{"formula": "potassium adatom on a single layer of InSe in vacuum, with no substrate", "xc": "dielectric-dependent range-separated hybrid r2SCAN", "remark": "a shallow level, mostly set by the cell's size; depends on the cell's size; such values missed their lab check", "(+1/0) thermodynamic transition level above the valence band edge [eV]": 2.46, "(+1/0) thermodynamic transition level below the conduction band edge [eV]": 0.72, "(+1/0) charge transition level relative to the vacuum level [eV]": -4.49}
{"formula": "5-atom In cluster on Ru(0001), with a full layer of H in fcc hollows", "case": "most stable configuration found, no reaction with the surface", "xc": "PBEsol", "remark": "the same calculation in r2SCAN+rVV10 missed its lab check; a larger cell may hold a lower, longer shape", "energy gain per atom on clustering of isolated adatoms (positive if clustering is favourable) [eV]": 0.10, "energy to remove one atom from the cluster as an isolated adatom [eV]": 0.18, "binding energy per atom relative to free atoms (positive = bound) [eV]": 2.66, "fragmentation energy, N → 3 + 2 atoms, both fragments adsorbed [eV]": 0.20}
{"formula": "amorphous In-Ga-Zn oxide (In:Ga:Zn = 3:1:2)", "case": "O atom (bonded to 1 In and 3 Zn; 3.02 Å from the defect) at an O vacancy (charge 0; the missing O was bonded to 1 In, 1 Ga and 2 Zn; nearest metals Ga at 1.7 Å, In at 1.9 Å, Zn at 2.4 Å, Zn at 2.9 Å and Zn at 2.9 Å)", "xc": "LAK on r2SCAN geometries", "remark": "such values missed their lab check; a learned potential made the glass; includes a lasting rearrangement of the glass", "¹⁷O quadrupole coupling constant (C_Q) [MHz]": 4.37}
{"formula": "Ir", "sg": "Fm-3m, no. 225", "case": "free-standing (111) slab, 0.67 nm thick,, slab of 3 atomic layers, ordered O adlayer (7.8 atoms/nm²) on the top surface, 300 K, transport along [1-21]", "xc": "r2SCAN", "remark": "not checked against measurements; magnetic here, unlike the bulk, perhaps spuriously; functionals differ widely on its moments", "ballistic conductance normalised to width [G₀/nm]": 13.4, "specific ballistic conductance G_b/A [×10¹⁵ S/m²]": 1.55, "area-normalized ballistic conductance relative to bulk": 0.781, "electrical conductivity normalized to the bulk value for the same constant relaxation time": 0.488, "majority-spin ballistic conductance fraction G_maj/(G_maj + G_min) [%]": 53, "ballistic conductance ratio G/G_clean (same crystallographic direction)": 0.760}
{"formula": "near-interface N-Ga3 dangling bond for HfO2 on GaN(0001)", "case": "1.2 Å from the HfO2/N-face GaN(000-1) interface (interface 2), on the GaN side", "xc": "HSE06", "remark": "one site in one model; this method failed its lab check on Si and SiC; includes rebonding", "vertical charge transition level above the GaN VBM (charge 0 → -1) [eV]": 1.71, "lattice relaxation energy following the vertical 0 → -1 transition [eV]": 1.00, "configuration-coordinate difference ΔQ between the 0 and -1 charge states [amu^½ Å]": 5.3}
{"formula": "pair of neutral Mn and Lu atoms in vacuum", "case": "pair energy minus the sum of the isolated-atom energies, lowest state found", "xc": "scalar-relativistic Hartree-Fock", "remark": "not checked against measurements", "pair potential V(r) at r = 0.3 Å [eV]": 9789.7, "pair potential V(r) at r = 0.35 Å [eV]": 6499.5, "pair potential V(r) at r = 0.4 Å [eV]": 4395.3, "pair potential V(r) at r = 0.45 Å [eV]": 3041.0, "pair potential V(r) at r = 0.5 Å [eV]": 2161.5, "pair potential V(r) at r = 0.6 Å [eV]": 1163.4}
{"formula": "a free-standing (110) film of 5 cation layers cut from polar orthorhombic (Pmn21) HfO2", "case": "indexed on a 3.4 × 5.1 × 3.8 Å cell, with 1 HF taken up on each face per 47 Å² cell", "xc": "r2SCAN+rVV10", "remark": "not checked against measurements; sensitive to the arrangement of H; the k-mesh can miss a band edge", "electron affinity E_vac − E_C (bulk E_C, avg. of both faces) [eV]": 3.41}
{"formula": "an antiparallel bilayer of PtSe2 on SnS2 in AbC BaC stacking", "case": "sites lettered from the bottom, anions in capitals, strained to a common lattice", "xc": "rev-vdW-DF2", "remark": "not checked against measurements; sensitive to the choice of valence shells", "total energy relative to the AbC AcB stacking [meV per unit cell]": 12.12, "interlayer distance between facing atomic planes [angstrom]": 2.940}
{"formula": "the aqueous cleavage of the Si-C bond of Si(OH)3-CH2SiH3 (a cluster model of SiC or SiCO) by water", "case": "4 further explicit waters, in pure water, associative path", "xc": "ωB97M-V/C-PCM//B3LYP-D4", "remark": "this method missed its lab check", "Gibbs free energy barrier at 25 °C (largest rise from the reactants or any preceding minimum) [kJ mol⁻¹]": 189.7, "log10 of the pseudo-first-order Eyring rate constant per bond in s⁻¹ at 25 °C in pure water": -20.4}
{"formula": "clean (100) surface of TiN", "case": "bis(ethylcyclopentadienyl)ruthenium adsorbed on a full inhibitor layer of butanethiol (bound by BuSH → C4H9S* + ½ H2; 5.6 per nm²), less one molecule per cell,, 1.78 nm² surface unit cell, gas-phase pressure of 10 Pa", "xc": "transition-state theory on optB88-vdW//r2SCAN+rVV10", "remark": "not checked against measurements; the reference layer relaxed to a lower form; with estimated vibrations", "log10 of the fractional coverage of physisorbed or chemisorbed intact molecules in equilibrium with the gas at 250 °C, not counting reactions": -7.1}
{"formula": "tetragonal ZrO2", "case": "zirconium-site rhenium (ReZr)", "xc": "r2SCAN with HSE06 band edges", "remark": "such peaks were too low in GaN", "E_em (radiative e⁻ capture, initial charge +2) [eV]": 2.14}
{"formula": "titanium-doped tetragonal-phase ZrO2 (P42/nmc), doping level 12.5% of cation sites", "case": "coherent with the (111) plane of the polar phase at -2% biaxial strain, in its own most stable orientation, one SQS supercell (Zr28Ti4O64)", "xc": "PBEsol", "remark": "not checked against measurements; the tetragonal cell is distorted, and is tetragonal only on average", "shortest pseudocubic lattice parameter [angstrom]": 5.040, "intermediate-length cell edge in the pseudocubic setting [angstrom]": 5.048, "max(a_pc, b_pc, c_pc) [angstrom]": 5.201}
{"formula": "Si-I", "case": "tin-silicon pair (Sn_{Si}–Si_{i}), q = +2", "xc": "r2SCAN", "remark": "such values missed their lab check; one k-point can split like atoms by about 0.3 eV; the frozen core may make Si's shifts 10 to 20% too large", "initial-state Si 2p core-level binding energy shift relative to the pristine crystal for an atom 1.4 Å from the defect center [eV]": 1.95, "initial-state Si 2p BE shift vs. the perfect crystal (avg. of 2 atoms, 2.1 Å from defect center) [eV]": 1.05, "initial-state Si 2p BE shift vs. the perfect crystal (avg. of 4 atoms, 3.2 Å from defect center) [eV]": 0.94, "mean Si 2p BE shift vs. defect-free bulk in the initial-state approximation (2 atoms 3.5 Å from the defect centre, lower-valued of 2 groups at this distance) [eV]": 0.53, "average initial-state Si 2p core-level shift (CLS, binding-energy scale) from pristine bulk for 2 atoms in the shell 3.5 Å from the defect center, higher in value of the shell's 2 environments [eV]": 1.09, "initial-state Si 2p core-level binding energy shift relative to the pristine crystal for an atom 4.2 Å from the defect center [eV]": 0.89}
{"formula": "C2H6(ads) → 2 CH3(ads) on CoSi2(111) with Si termination", "xc": "optB88-vdW//rev-vdW-DF2", "remark": "the same calculation in rev-vdW-DF2 missed its lab check; only an estimate, as no saddle converged", "activation energy from the adsorbed reactant [eV]": 2.35, "E_TS relative to the gas-phase reactant [eV]": 2.10}
{"formula": "O vacancy near the SiO2/Si0.75Ge0.25(001) interface, with Si0.75Ge0.25 strained to Si", "case": "0.1 Å into the amorphous SiO2 from interface 1, total charge 0, reaction: Si-Si + H2 → Si-H + H-Si", "xc": "HISS", "remark": "one path at one site in one model; not checked against measurements", "activation barrier in the forward direction [eV]": 2.30, "E_TS − E_FS [eV]": 3.06, "total-energy change from initial to final state [eV]": -0.76}
{"formula": "the reaction CpH* → (Cp)* + H* on Ru/Si-terminated CsCl-type RuSi(110)", "xc": "optB88-vdW//rev-vdW-DF2", "remark": "the same calculation in rev-vdW-DF2 missed its lab check", "activation energy from the adsorbed reactant [eV]": 1.04, "E_TS relative to the gas-phase reactant [eV]": -0.24}